Computed values

orthorhombic ordered PtGe₀.₂₅Si₀.₇₅ (space group Pmc2₁, No. 26), ε_[010] = +2%, uniaxial; DFT (r2SCAN); largest Ge–ligand distance in the first coordination shell 2.934 Å; mean ε_trans -0.659 %
SnSi3Ge4 (space group Amm2), +1.2% biaxial strain in the (001) plane; DFT (r2SCAN); largest Ge–ligand distance in the first coordination shell 2.593 Å; strain along the (001) plane normal -0.886 %
Pt3PdGeSi3 (space group Pm), -0.5% biaxial strain in the (100) plane; DFT-PBE; largest Ge–ligand distance in the first coordination shell 2.931 Å; strain along the (100) plane normal 0.525 %
monoclinic ordered Sn₀.₅Ge₀.₅O₂ (space group P2₁/c, No. 14), +1% equibiaxial strain in (001); DFT-PBE; largest Ge–ligand distance in the first coordination shell 2.011 Å; strain along the (001) plane normal -0.682 %
orthorhombic ordered YAlGe₀.₅Si₀.₅ (space group Amm2, No. 38); DFT-PBEsol; largest Ge–ligand distance in the first coordination shell 3.029 Å
monoclinic GeSi₅ (space group C2/m, No. 12), ε_[001] = -1.5%, uniaxial; DFT-PBEsol; largest Ge–ligand distance in the first coordination shell 2.441 Å; mean ε_trans 0.244 %
monoclinic Na₂In₂GeS₆ (space group Cc, No. 9), ε_[001] = +1.6%, uniaxial; DFT-PBEsol; largest Ge–ligand distance in the first coordination shell 2.242 Å; mean ε_trans -0.419 %
orthorhombic ordered TiGe₀.₅Si₁.₅ (space group C222, No. 21), ε_[001] = +1.2%, uniaxial; DFT-PBE; largest Ge–ligand distance in the first coordination shell 2.865 Å; mean ε_trans -0.087 %